SnTe₅, thin film exposing the (100) face, ca. 11 Å thick, outermost tellurium exchanged for selenium; GGA-PBEsol; mean distance to the nearest neighbour: 2.793 Å; height between the outermost atoms: 8.130 Å; distance from a replaced site to the nearest atom of the rest of the film: 2.673 Å
La₂RuSi (#160), neutral Ru vacancy, 28-atom supercell, referenced to the pure elements; PET-MAD-S 1.6 (machine-learned potential); defect formation energy: 1.53 eV
AgZn4 (C2/m), (001) surface, 11.0 Å film; HSE (remark: doubtful: it includes the strain energy of another functional's geometry); surface energy: 0.89 J/m2
MgZnSn2P4O16 (C2/m); GGA-PBEsol; hole mass (harmonic mean over directions): 1.928 m_e; energy of mixing from MgSnP2O8 and ZnSnP2O8 in the C2/m structure: 0.621 meV/atom
Sc₂Te₃(010) (#11), slab thickness = 8.1 Å; HSE; computed smallest direct gap: 1.786 eV
ordered PtS₁.₅Se₀.₅ (#6); HSE06+D3(BJ); computed band gap: 0.84 eV
Al₄IrNiRh₂(10-10) (#166), slab thickness = 6.0 Å; HISS; computed band gap: 0.00 eV
Ti2Co3NiGe4 (C222); DFT-LDA (remark: doubtful: it includes the strain energy of another functional's geometry); energy of formation: -0.34 eV/atom
In₃ScSe₆Y₂ (#12), substitutional Gd impurity at the Y site, site fraction 1/6; MACE-MPA-0 (machine-learned potential); substitution energy: 0.06 eV
La₃ScSn₁₂ (#123), neutral Sn vacancy (site 1 of 5), 32-atom supercell, referenced to the pure elements; AM05 (remark: doubtful: it includes the strain energy of another functional's geometry); defect formation energy: 1.21 eV
C₃Ta₃W (#160), neutral Ta vacancy (site 2 of 3), cell size N_atoms = 28; OFR2; density of states within about 0.4 eV of the Fermi level: 0.374 states/eV per atom
SrTa2Nb2O6 (P4/mmm), neutral O vacancy (3-fold site), 33-atom cell; r²SCAN; density of states within about 0.4 eV of the Fermi level: 0.246 states/eV per atom
AsCu₃S₄ (#215), substitutional Pd impurity at the Cu site, 16.7% Pd doping; vdW-DF3-opt2; density of states within about 0.4 eV of the Fermi level: 0.435 states/eV per atom
AlCa₂Cu₄Zn₃ (#115), neutral Al-on-Cu antisite defect (site 3 of 3), cell size N_atoms = 30; SOGGA11; density of states within about 0.4 eV of the Fermi level: 0.433 states/eV per atom
CdZr (#129); r²SCAN+rVV10; density of states within about 0.4 eV of the Fermi level: 0.669 states/eV per atom
Rh2Pt3 (I4/mmm), (101) surface, 8.1 Å film; HSE; computed band gap: 0.00 eV
InNi₂U₂(100) (#127), slab thickness = 11.2 Å; PET-OMat-S (machine-learned potential); surface energy: 1.43 J/m2
LuPdAl (P31m), Ag substituting for Pd (6-fold site), 1 in 9; r²SCAN; lattice constant a: 7.172 Å; lattice constant c: 3.845 Å; mean distance from the doped site to its 6 nearest neighbours: 2.655 Å; change in volume per atom: 0.684 %
LaRhSn(10-10) (#189), slab thickness = 6.4 Å; HSE; density of states within about 0.2 eV of the Fermi level: 0.469 states/eV per atom
InRu₂Ta (#123), substitutional Tl impurity at the In site, site fraction 1/8; GGA-PBEsol; substitution energy: 1.14 eV
GeMn₂O₄, thin film exposing the (010) face, ca. 14 Å thick, outermost manganese exchanged for magnesium; HSE (remark: doubtful); computed band gap: 2.09 eV
Sr2Au6AgZn (C2/m), neutral Zn interstitial, 30-atom cell, from the pure elements; HSE (remark: doubtful: it includes the strain energy of another functional's geometry); defect formation energy: -0.51 eV
KAgSe (P4/nmm), neutral K vacancy, 24-atom cell, from the pure elements; r²SCAN; defect formation energy: 2.47 eV
Al₁₁Co (#164), substitutional Ni impurity at the Co site, site fraction 1/4; HSE (remark: doubtful); net spin moment of the cell: 2.259 μB; largest spin moment on one atom: 1.166 μB